tetragonal Rb₂MgF₂I₂ in I4/mmm by OFR2 (remark: doubtful) -> hole eff. mass (directional harmonic avg.) 0.960 m₀
cubic Ni₂O₃ in Ia-3 by r²SCAN -> V/N 9.2 Å³ per atom
hexagonal YRu₂Cd₃ in P6/mmm, under 10 GPa pressure by HISS -> V/N 18.4 Å³ per atom
tetragonal ordered Cd₀.₂Zn₀.₈Se in I-4m2, keeping the PbZn₄Se₅ lattice by GGA-PBEsol -> hole eff. mass (directional harmonic avg.) 0.168 m₀
trigonal Tm₂O₂S in P-3m1 by HSE -> maximum atom-resolved spin moment 1.957 μB
monoclinic Hg₃ZrSe₂Br₆ in P2₁/c by r²SCAN -> CBM effective mass 0.86 m₀
tetragonal Co₂Pt₂PdNi in P4mm, +0.75% (001) biaxial strain by PBEsol+SOC -> DOS within ~0.2 eV of E_F 1.172 states/eV per atom, maximum atom-resolved spin moment 1.883 μB, magnitude of the largest atomic orbital magnetic moment 0.094 μB
monoclinic CdPb₄Se₃Te₂ in Cm by GGA-PBEsol -> CBM effective mass 0.15 m₀
CoPt3GeSi3 in Pm, -2.4% biaxial strain in the (010) plane by r²SCAN -> maximum first-shell bond length around cobalt 2.962 Å, lattice strain Δd/d_0 of the (010) planes 2.718 %
trigonal B₂PAs in P3m1, +2.4% (0001) biaxial strain by HSE06@PBE -> calculated lowest direct bandgap 2.788 eV
hexagonal LuIrAl in P-62m, -2.4% (0001) biaxial strain by GGA-PBEsol -> V/N 17.8 Å³ per atom
monoclinic ordered Sc₀.₃₇₅Ga₀.₁₂₅Al₀.₅N in Cm, +2% (010) biaxial strain by GGA-PBEsol -> hole eff. mass (directional harmonic avg.) 1.179 m₀, elastic strain energy 8.205 meV per atom, half-trace of the in-plane stress tensor (compression negative) 5.754 GPa
Ba2RuFeO6 in Fm-3m, -0.75% uniaxial strain along [111] by r²SCAN -> V/N 12.9 Å³ per atom
tetragonal BaTiSn₂O₆ in P4mm by HSE (remark: doubtful) -> CBM effective mass 0.74 m₀
monoclinic ordered Hg₀.₂Cd₀.₈Te in Cm, keeping the HgZn₄Te₅ lattice by GGA-PBEsol -> CBM effective mass 0.05 m₀
hexagonal Gd₃Pt₂AuIn₃ in P-62m by r²SCAN -> total magnetic moment per atom 2.41 μB per atom
orthorhombic Au₄In in Imma by DFT-LDA (remark: doubtful: it includes the strain energy of another functional's geometry) -> ΔH_f -0.09 eV atom⁻¹
trigonal GaSF in P3m1 by DFT-LDA -> CBM effective mass 0.26 m₀
rhombohedral W₂CoIrSi₂ in R-3m by r²SCAN -> DOS within ~0.2 eV of E_F 0.590 states/eV per atom
trigonal Fe₆PtNi₂ in P-3m1 by PET-OMat-S (machine-learned potential) -> V/N 12.2 Å³ per atom
tetragonal LiIn₂BiSe₂ in I-4m2 by GGA-PBEsol -> DOS within ~0.2 eV of E_F 0.115 states/eV per atom, G_Hill 13.17 GPa, modulus of elasticity (Hill average) 34.79 GPa, elastic tensor component C11 63.21 GPa, elastic tensor component C12 21.26 GPa, elastic tensor component C13 26.82 GPa
orthorhombic Li₂SiSe₂S in Cmc2₁ by MACE-MPA-0 (machine-learned potential) (remark: without LO-TO splitting) -> highest optical phonon frequency at Γ 449 cm-1
hexagonal RbKNaP in P6₃mc by r²SCAN -> V/N 32.2 Å³ per atom
monoclinic CoNi₄Si₁₀ in C2/m, ε_[001] = -1%, uniaxial by GGA-PBEsol -> V/N 12.8 Å³ per atom
orthorhombic Cu₂Ag₆In in Immm by GGA-PBEsol -> DOS within ~0.2 eV of E_F 0.289 states/eV per atom
monoclinic Cu₂MgSiSSe₃ in Cm, keeping the Cu₂MnSiSSe₃ lattice by HSE -> calculated electronic band gap 2.29 eV
IrRuRh4Ni2Al8 in Imm2 by GGA-PBEsol -> DOS within ~0.4 eV of E_F 0.381 states/eV per atom
trigonal NpAlGa in P3m1 by PET-OMat-S (machine-learned potential) -> ΔH_f -0.14 eV atom⁻¹
FeIn3 in P42/mnm, on the lattice of RuIn3 by r²SCAN+rVV10 -> total magnetic moment per atom 0.51 μB per atom
cubic LuV₄Cu₃O₁₂ in Im-3 by GGA-PBEsol (remark: doubtful) -> v_L (polycrystal) 7.743 km/s, isotropic aggregate V_S 4.168 km/s, θ_D^el 655.3 K
monoclinic V₃TeSe₅ in Cm by rVV10 -> calculated electronic band gap 0.00 eV
cubic Au₂ZnIn₃ in Pn-3m, keeping the Au₂Al₃Zn lattice by HSE -> bulk modulus K 208 GPa